Crystal & Space group & Functional & D(E) averaged from about 0.2 eV below to about 0.2 eV above E$_{F}$ [states/eV per atom] & Mean Fermi speed [10⁵ m/s] \\
\hline
Cu & R-3m & DFT-PBEsol & 0.309 & 9.850 \\